First-principles data

* Co₅LaP₃ (Cmcm): r2SCAN d ln M/d ln V 3.64, bulk modulus (K) 173 GPa
* Rb2CoPt2Se4 (C2/m): r2SCAN+rVV10 volume 26.2 Å^3/atom